First-principles data

Within r2SCAN on r2SCAN+rVV10 geometries, a Mo atom (bonded to 6 C) of intact adsorbed Mo(CO)6 on monoclinic HfO$_{2}$(001) after fluorination, with 7.6 F atoms/nm² in bridge sites (coverage 0.95 per nm²) (remark: one of several forms of this termination; the surface is metastable, as it has a lower form) is found to have a net Bader charge of the molybdenum atom in the ground state of 1.41 e, a Bader charge on core-ionised Mo, counting the hole's positive charge of 1.13 e and an adsorbate Bader electron gain in the core-hole state (overstates charge transfer) of 0.07. the N dopant at the O site of amorphous Ga-Zn-O with cation ratio Ga:Zn = 2:1 (at an O site originally bonded to Ga at 1.83 Å, Ga at 1.84 Å, Zn at 2.02 Å) was studied in DFT-HSE06 (remark: a learned potential made the glass; not checked against measurements, and a related check on crystals missed; a single hole may be bound too weakly; one site in one model), where its effective U parameter (correlation energy) equals 1.21 eV. a substrate-free Hf$_{0.5}$Zr$_{0.5}$O$_{2}$ film 6 cation layers thick, cut parallel to the (001) plane of the antipolar Pbca crystal (indexed on a 10.0 × 5.2 × 5.1 Å cell, Hf and Zr in alternate planes, with 2 H2O taken up on each face per 53 Å² cell) was studied in r2SCAN on r2SCAN+rVV10 geometries (remark: the same calculation in r2SCAN+rVV10 missed its lab check; the bare film is only metastable), where its reaction energy per H$_{2}$O taken up by the bare film (negative if exothermic) equals -2.304 eV. The etch step (*Ge)(*GeH)2GeCl + H2O(g) → (*Ge)(*GeH)GeCl(OH) + *GeH2 (H2O breaking the Ge-Ge chain bond) on Ge(110), with one H on each top Ge atom (1.36 nm² cell) was studied in r2SCAN+rVV10, where its change in outward dipole moment per cell from the initial surface to the transition state equals 0.21 e Å, its Hirshfeld partial charge on the reacting oxygen in the transition state equals -0.19 e, its Hirshfeld partial charge on the reacting hydrogen in the transition state equals 0.03 e and its dipole change Δμ per cell along the outward surface normal (adsorbed-product state minus starting surface) equals 0.08 e Å. the gas-phase reaction CH2CHNCCH2 → CH2CNH + C2H2 was studied in rev-vdW-DF2//PBE0-D3(BJ) (remark: not checked against measurements), where its molar enthalpy of reaction at 298 K equals 157.1 kJ mol⁻¹. The removal of one surface atom as SiF(g) on initially bare 4H-SiC(11-20), after adsorbing 3.7 F per nm² (1.07 nm² cell) was studied in rev-vdW-DF2//r2SCAN+rVV10 (remark: not checked against measurements; an upper bound), where its removal energy at the easiest site found, with any ligands taken from the surface equals 4.79 eV. A substitutional Pd impurity at the Si site in zircon-type HfO$_{4}$Si was studied in DFT-r2SCAN, where its nearest-neighbor Pd-O distance (charge state -4) equals 1.99 Å and its displacement of Pd from the lattice site in charge state -4 equals 0.87 Å. Mo(C$_{6}$H$_{6}$)(ads) + O(ads) → Mo(ads) + cyclo[CH(O)CHCHCHCHCH](ads) on Mo(321) was studied in harmonic transition-state theory on RPBE//rev-vdW-DF2 (remark: an adsorbate's ring lies on the surface, and has nearly left its metal; the barrier may be far too high, as the path may not begin at the reactant's lowest pose; the path's real top is probably higher; only an estimate, as no saddle converged), where its log10 of the forward rate constant in s⁻¹ at 200 °C, per site at unit coverages equals -14.0, its log10 of the forward rate constant in s⁻¹ at 300 °C, per site at unit coverages equals -9.1 and its log10 of the forward rate constant in s⁻¹ at 400 °C, per site at unit coverages equals -5.8. Within DFT-r2SCAN, the (01$\bar{1}$2) surface of trigonal O$_{2}$Si (space group P3$_{1}$21, trigonal) (α-quartz structure, 16.0 Å slab, relaxed in the 1×1 cell, cut between atomic planes 0.23 Å apart, with O outermost on one side and Si on the other, on the side cut with Si outermost, for the O atom 0.79 Å below the outermost atom) (remark: a lower magnetic state may have been missed; may depend on the slab's thickness; the slab may have begun to change phase, so it may depend on the thickness; the clean faces are a reconstruction, which may need heat to form; the indices depend on the axes' setting, which may be turned 180° about c from the usual one) is found to have an atomic displacement along the outward surface normal from the bulk-truncated position of -0.10 Å, a lateral displacement relative to the bulk-terminated position of 1.00 Å, a Bader charge of -1.63 e and a minimum O-Si distance of 1.665 Å. interstitial hydrogen in amorphous indium titanium oxide (In:Ti = 5:1) (mean over samples) was studied in r2SCAN + transition-state theory (remark: a learned potential made the glass; the activation energy is too high, to judge by measurements on In-Ga-Zn oxides), where its activation energy of the defect's diffusivity at charge +1, 100 to 400 °C equals 1.25 eV. Hf in place of one Ta atom 3.7 Å below the N-terminated ε-TaN(10-11) surface was studied in rev-vdW-DF2, where its height h of Hf above the top atoms of the bare surface equals -3.69 Å, its off-centre displacement of the hafnium atom equals 0.01 Å, its minimum Hf–N interatomic distance equals 2.18 Å, its minimum Hf–Ta interatomic distance equals 2.94 Å, its q$_{Bader}$(Hf) equals 1.89 e and its maximum host-atom displacement equals 0.06 Å. Within RPBE on rescaled r2SCAN geometries, an additional Br atom in a-Ta$_{36}$Si$_{14}$N$_{50}$ (mean over cells, without zero-point energy) (remark: not checked against measurements; a most stable site has a host atom moved to another place, and a lower one may have been missed; the glass itself settled at a site, which makes this unsure; a learned potential made the glass) is found to have a solution energy per atom at the most stable site relative to Br$_{2}$ gas of 0.57 eV. Within r2SCAN+rVV10, O$_{3}$ adsorbate on β-phase Si$_{3}$N$_{4}$(0001) with 6.0 Si-H and 6.0 NH nm⁻² (coverage 0.67 per nm², intact) (remark: the gap nearly closes, so it's sensitive to the cell and method; at best metastable, as a reacted form is lower in r2SCAN+rVV10) is found to have a length of the shortest N-H···O H-bond, measured from the surface H atom to the acceptor of 2.17 Å and a largest O-O bond length change, adsorbed minus free molecule of 0.046 Å. the gas-phase reaction Hf(CH3)2Cp2 + HOSiH2OSiH2OH → Hf(OSiH2OSiH2OH)(CH3)2Cp + CpH (path: direct proton transfer from the second OH; second reactant: a molecular model of a pair of neighbouring silanols; surface modeled: silica) was studied in transition-state theory with Eckart tunneling on r2SCAN-D4//ωB97X-D3(BJ) (remark: not checked against measurements; part of the path wasn't followed, so the barrier may be higher), where its common logarithm of the high-pressure limiting rate coefficient in cm³ molecule⁻¹ s⁻¹ at 100 °C equals -21.5, its common logarithm of the high-pressure limiting rate coefficient in cm³ molecule⁻¹ s⁻¹ at 200 °C equals -20.7, its common logarithm of the high-pressure limiting rate coefficient in cm³ molecule⁻¹ s⁻¹ at 300 °C equals -20.2 and its common logarithm of the high-pressure limiting rate coefficient in cm³ molecule⁻¹ s⁻¹ at 400 °C equals -19.8. Within r2SCAN+rVV10, the band of the umbrella of CH3 bonded to C (3 modes per cell) at the reacting site before the step O-H* + O-SiH2(NHtBu)* → (O)2SiH2* + tBuNH2 (earlier: SiH2(NHtBu)2 binds at O-H and loses NHtBu as tBuNH2) on amorphous InGaZnO$_{4}$ with 6.9 OH/nm² (1.2 nm² cell) (remark: such values missed their lab check in r2SCAN+rVV10; one small patch, and a learned potential made the glass) is found to have a mean harmonic wavenumber weighted by IR intensity of 1389 cm⁻¹ and a harmonic band position after H → D exchange of 1078 cm⁻¹. Within DFT-r2SCAN, Rh migration by the vacancy mechanism in IrO2 (space group P42/mnm) (on Ir's site, paired with a vacancy of Ir, rich limits set by the pure elements or spontaneous vacancies, ignoring other compounds) (remark: this method missed its lab check; diffusion in real samples may be far faster) is found to have an E$_{a}$ for diffusion, equilibrium c$_{v}$, Ir-rich of 8.46 eV and an E$_{a}$ for diffusion, equilibrium c$_{v}$, O-rich of 5.61 eV.